Y6Zn5Sn (space group Immm), Sc substituting for Y (next to 1 Sn, 6 Y and 7 Zn), 16.7% Sc; DFT-LDA; mean density of states in a window of roughly ±0.4 eV centred on E_F: 0.778 states/eV per atom
In2Ga2P3As (010) (space group Cm), 10.1 Å thin film; SCAN+rVV10; valence band maximum below the vacuum level: 5.45 eV
Mg3Ge2 (space group P43212); r2SCAN+SOC (remark: doubtful: it includes the strain energy of another functional's geometry); E_form: -0.13 eV/atom
BeZnSn2As4 (space group I-42m); HSEsol; theoretical electronic band gap: 0.74 eV
FrK2NbO4 (100) (space group I-42m), 16.2 Å thin film; HISS; valence band maximum below the vacuum level: 6.88 eV
Pd8AgZn2 (010) (space group Immm), 10.3 Å thin film; r2SCAN+SOC; WF: 4.83 eV
Ga5PAs2Sb2 (010) (space group Cm), 8.2 Å thin film; DFT-LDA (remark: doubtful: it includes the strain energy of another functional's geometry); surface energy: 0.72 J m⁻²
La3RuSn, thin film exposing the (010) face, ≈7-Å-thick layer, indices in the ordered crystal's lattice basis; BEEF-vdW; WF: 2.53 eV
LaIrAl3 (100) (space group I4mm), 6.4 Å thin film; hybrid DFT (HSE06) (remark: doubtful: it includes the strain energy of another functional's geometry); surface energy: 1.41 J m⁻²
Mg4Ag2Au4InHg (space group P2/m); PET-MAD-S 1.6 (machine-learned potential); modulus of rigidity (Hill average): 21.50 GPa; isotropic Young's modulus in the Voigt–Reuss–Hill (VRH) scheme: 59.21 GPa; maximum zone-centre phonon frequency ω_max of the modelled cell: 255.6 cm-1; mixing energy relative to Mg4Ag6InHg and Mg4Au6InHg in the P2/m structure: -39.18 meV atom⁻¹; Poisson's ratio ν_H in the Hill approximation: 0.377; polycrystalline longitudinal elastic wave velocity v_l: 3.193 km/s
ScAu4Zn3 (space group P4/mmm), neutral Sc vacancy, 32-atom cell, from the pure elements; hybrid DFT (HSE06) (remark: doubtful: it includes the strain energy of another functional's geometry); E_form: 2.55 eV
Mg3ZnSi2O8 (space group R-3m), substitutional Cl on the O site (Cl_O) (3-fold site), 1/16 substitution; DFT (r2SCAN); unit-cell edge length a: 5.926 Å; c-axis length: 14.00 Å; mean dopant–nearest-neighbour distance: 2.155 Å; ΔV_atom/V_atom: 8.031 %
AgCuNiSn (space group Ama2), (010) surface, 13.4 Å film; r2SCAN+rVV10; surface energy: 1.14 J m⁻²
Ba2SnBi2 (100) (space group Cmc21), 9.4 Å thin film; DFT (r2SCAN); valence band maximum below the vacuum level: 3.04 eV
Ba3Cu4P4 (space group P-3m1), Zr substituting for Ba (site 2 of 2), 1 in 9; r2SCAN+SOC (remark: doubtful: it includes the strain energy of another functional's geometry); substitution energy: 0.13 eV
Pd2Ni, thin film exposing the (001) face, approximately 12 Å thick, {110} in cubic notation, with copper replacing the outermost palladium; hybrid DFT (HSE06); magnetic moment: 0.43 μB per atom
La3IrPt2 (space group C2/m); DFT (PBEsol); mean atomic volume: 25.2 Å3/atom
hexagonal Mg3BN3, substitutional As on the N site (As_N) (5-fold site), 1/24 substitution; hybrid DFT (HSE06) (remark: doubtful: the cell isn't fully relaxed); theoretical largest energy gap near the Fermi level: 1.241 eV; theoretical ε(lowest unoccupied) − ε(highest occupied): 1.241 eV
Nb15Rh (space group Pm-3m), Ta substituting for Nb (site 4 of 4), 1 in 30; DFT (r2SCAN); unit-cell edge length a: 6.560 Å; average distance from the dopant site to its 8 nearest neighbors: 2.845 Å; ΔV_atom/V_atom: -0.007 %
Rh2PtAl (space group I-4m2), neutral Al-on-Pt antisite, 32-atom cell; SCAN+rVV10; mean density of states in a window of roughly ±0.4 eV centred on E_F: 0.805 states/eV per atom
MAX-phase Zr2InN, substitutional F on the N site (F_N), 1/8 substitution; DFT (r2SCAN); unit-cell edge length a: 3.290 Å; c-axis length: 15.03 Å; average distance from the dopant site to its 6 nearest neighbors: 2.432 Å; ΔV_atom/V_atom: 0.759 %
WB (space group C2/c), substitutional Pb on the W site (Pb_W), 1/14 substitution; DFT (r2SCAN); mean density of states in a window of roughly ±0.4 eV centred on E_F: 0.385 states/eV per atom
Y2Pt4InGa3 (space group P-4m2), neutral antisite Y on the Ga sublattice (Y_Ga) (8-fold site), 30-atom simulation cell, with respect to the elemental phases; r2SCAN+SOC (remark: doubtful: it includes the strain energy of another functional's geometry); E_form: 0.08 eV
Pb7S2Se2Te3 (space group P-1), neutral Pb vacancy (next to 2 Se and 4 Te), 28-atom cell, from the pure elements; DFT (r2SCAN); E_form: 2.25 eV